DFT-PBEsol run on Ir6NiGa5 intermetallic, film, in (001) orientation,, film thickness ~13 Å, {110}-oriented with respect to the parent cubic axes finished: work function φ = 5.1 eV
DFT-HSE06 run on Nb2AsP (space group Pc), Hf substituting for Nb (next to 1 As and 5 P), 1 in 16 (remark: doubtful) finished: computed gap between the highest occupied and lowest unoccupied levels = 0.000 eV
DFT-HSE06 run on pyrochlore La2Sn2O7, Ge_O center (next to 2 Sn), 1 in every 28 substituted finished: energy of substitution = 9.1 eV
DFT-HSE06 run on Pb3SnSe4 (lead tin selenide) (space group C2/m) finished: computed minimum direct energy gap = 0.472 eV
DFT-PBEsol run on CaHf3Pd12 intermetallic (space group P4/mmm), W_Hf center (site 1 of 2), 1 in every 6 substituted finished: electronic DOS in a window of about ±0.4 eV centered on the Fermi energy = 0.314 states/eV per atom
DFT-r2SCAN run on La3Pt2 intermetallic (space group R-3), Pt_La^0 center (14-fold site), 30-atom host supercell finished: mean radial shift ⟨Δr⟩ of the defect's first neighbours (negative if inward) = -0.077 Å, maximum host-atom displacement Δr_max = 0.362 Å
DFT-HSE06 run on Mg2Y3Au3In intermetallic (space group Amm2), (0 1 0) slab, 19.5 Å thin film finished: computed VBM–CBM gap = 0.0 eV
DFT-HSE06 run on MgSiO3 post-perovskite, Pd_Mg center, 1 in every 12 substituted finished: a = 2.684 Å, unit cell dimension b = 9.175 Å, lattice constant c = 6.677 Å, ⟨d⟩ from the doped site to its 8 NNs = 2.285 Å, relative variation of the volume per atom = 1.623 %
DFT-r2SCAN run on Ba2TlNbO6 (barium thallium niobium oxide) (space group R-3), Rb_Ba center, 1 in every 8 substituted (remark: doubtful) finished: total spin magnetic moment of the cell = 1 μB
rSCAN run on ZnTe (zinc telluride) (space group R-3m), 2D sheet, 1L finished: m_e* = 0.11 m0
DFT-HSE06 run on Nb2RuPd5 intermetallic (space group Pbam), V_Ru^0 center, 32-atom supercell, referenced to the pure elements (remark: doubtful: it includes the strain energy of another functional's geometry) finished: defect formation enthalpy ΔH_f = 2.8 eV
DFT-PBEsol run on Ag2Cu5 (space group I4/mmm), (100) surface, 4.1 Å film finished: electronic DOS in a window of about ±0.2 eV centered on the Fermi energy = 0.296 states/eV per atom